DFT results

Al₂ScLaO₆ [P4/mmm, no. 123] by HSE06 hybrid DFT => calculated band gap E_g 3.4 eV
InPd₂Zr [P4/mmm, no. 123] by HSE12s => V/N 18 Å³/atom
C₈H₆N₂O₂Se₄ [P-1, no. 2] by HSE06+D3(BJ) => calculated minimum direct band gap 1.391 eV, hole eff. mass (directional harmonic avg.) 0.530 m_0
B4SbAsP2 [Pm], +3% shear strain between [010] and [001] by evGW0@r2SCAN => calculated band gap E_g 1.0 eV
PdNb [P4/mmm, no. 123] by DFT (PBEsol) (remark: doubtful: the cell isn't fully relaxed) => reflectance at 589 nm 46.01 %, n at 589 nm 3.003, optical constant k at λ = 589 nm 2.495, n at 193 nm 2.304, optical constant k at λ = 193 nm 2.116
NiPt₂Fe₃ [C2/m, no. 12] by r2SCAN meta-GGA => magnetization M 1.8 Bohr magnetons per atom
CoIn2TiO6 [R3] by r2SCAN meta-GGA => E_form -2.1 eV/atom
Bi₆FeO₁₂ [R-3, no. 148] by r2SCAN meta-GGA => electronic DOS in a window of about ±0.4 eV centered on the Fermi energy 0.396 states/eV per atom, spin polarization near the Fermi level -0.89 %, maximum spin magnetic moment on a single atom 2.682 μ_B
AlAuOSe [P4/nmm, no. 129] by r2SCAN meta-GGA => electronic DOS in a window of about ±0.2 eV centered on the Fermi energy 0.138 states/eV per atom
Ni₄Pd₃Pt [I4/mmm, no. 139], (001)-plane biaxial strain: +3% by r2SCAN meta-GGA => calculated band gap E_g 0.0 eV
PdNb₃O₈ [Cm, no. 8] by r2SCAN meta-GGA => electronic DOS in a window of about ±0.4 eV centered on the Fermi energy 0.221 states/eV per atom
Fe₅Si [P-3m1, no. 164] by DFT (PBEsol) => electronic DOS in a window of about ±0.2 eV centered on the Fermi energy 0.790 states/eV per atom, spin polarization near the Fermi level -16.32 %, modulus of rigidity (Hill average) 99.09 GPa, modulus of elasticity (Hill average) 260.0 GPa, C11 403.1 GPa, C12 154.2 GPa
ZrCuN₂ [P3m1, no. 156] by r2SCAN meta-GGA => electronic DOS in a window of about ±0.2 eV centered on the Fermi energy 0.938 states/eV per atom, average electron speed at the Fermi level 2.387 10⁵ m/s, modulus of rigidity (Hill average) 68.65 GPa, modulus of elasticity (Hill average) 184.1 GPa, C11 321.1 GPa, C12 170.3 GPa
AlLiTl₂H₆ [Fm-3m, no. 225] by r2SCAN meta-GGA => E_form 0.0 eV/atom
Al₂ZnB₆ [P6/mmm, no. 191], ordered, space group P6/mmm, 42% unlike pairs by r2SCAN meta-GGA => electronic DOS in a window of about ±0.4 eV centered on the Fermi energy 0.103 states/eV per atom, relative energy taking the P6/mmm atomic ordering with 50% unlike-species pairs as zero -4.417 meV atom⁻¹
MnTiH6 [R-3m] by r2SCAN meta-GGA => ρ_calc 3.620 g/cc, average nearest-neighbor distance 1.705 Å, cell parameter a 3.710 Å, length of lattice vector c 12.56 Å, average of the 2 shortest interatomic distances from the H site 1.697 Å
Pd4NiAuSn2 [Pmmm], on the lattice of Pd4NiCuSn2 by DFT-LDA => electronic DOS in a window of about ±0.2 eV centered on the Fermi energy 0.405 states/eV per atom
AuScSr₂O₆ [Fm-3m, no. 225], at 3 gigapascals by r2SCAN meta-GGA => V/N 13 Å³/atom
Hf3NbCN3 [Amm2], -1.5% biaxial strain in the (001) plane, other dimensions held by vdW-DF-cx => electronic DOS in a window of about ±0.2 eV centered on the Fermi energy 0.285 states/eV per atom
GaInB₄As₆ [Cm, no. 8], -2% uniaxial deformation along [001] by HSE06 hybrid DFT => cell parameter a 6.316 Å, b 10.92 Å, length of lattice vector c 6.195 Å, ρ_calc 5.620 g/cc, average nearest-neighbor distance 2.141 Å, smallest first-neighbour distance of arsenic 2.069 Å
Al₄InSb₂As₃ [I-4m2, no. 119] by optB86b-vdW => E_form -0.3 eV/atom
Si3CO8 [C2] by r2SCAN meta-GGA => modulus of rigidity (Hill average) 25.41 GPa, modulus of elasticity (Hill average) 67.25 GPa, Poisson's ratio from the Hill-averaged bulk and shear moduli 0.324, longitudinal sound velocity v_l (polycrystalline) 6.637 km/s, v_t (polycrystal) 3.390 km/s
ordered HgSe₀.₁₂₅Te₀.₈₇₅ [Pmm2, no. 25], (001)-plane biaxial strain: -2.4% by r2SCAN meta-GGA => distance from Te to its farthest first-shell neighbor 2.851 Å, strain along the (001) plane normal 3.336 %
TiAg₂S₃ [Cc, no. 9] by PET-OMat-S (machine-learned potential) => E_form -0.7 eV/atom
MoW₂Se₄Te₂ [P3m1, no. 156] by r2SCAN+D3(BJ) => cell parameter a 3.370 Å, length of lattice vector c 20.79 Å, ρ_calc 8.402 g/cc, average nearest-neighbor distance 2.594 Å
delta-GaSe [P63mc] by rev-vdW-DF2 => electron effective mass m* 0.10 m_0; vs observed: GaSe (phase not stated): electron mass = 0.5 m_e (in the basal plane)
Ti5Si [Cmmm] by RPA@r2SCAN => E_form -0.3 eV/atom
Ni2In-type FeMnGe, +3% uniaxial deformation along [1-100] by optB88-vdW => magnetization M 1.4 Bohr magnetons per atom
MoTlOCl4 [C2], +2% uniaxial strain along [001] by r2SCAN50 => magnetization M 0.1 Bohr magnetons per atom
NaBrF [I4/mmm, no. 139] by SevenNet-0 (machine-learned potential) => V/N 20 Å³/atom
copper(II) chloride, 2D form, uniaxial strain ε_yy = -2.4%, y in-plane and ⊥ shortest lattice vector by DFT (PBEsol) => CBM depth below vacuum 6.4 eV
GaCo₄Fe₃ [P4/mmm, no. 123] by PBEsol+DMFT => largest persistent d-electron local moment in the paramagnet 2.437 μ_B, max. d-shell μ_inst 2.700 μ_B